Simulation summary

1. SnPbAg2S2Se2 [C2]: DFT-LDA cell volume per atom 23.9 A^3/atom
2. SnAuZr6 [Pm-3]: r2SCAN meta-GGA room-temperature resistivity 39.6 micro-ohm cm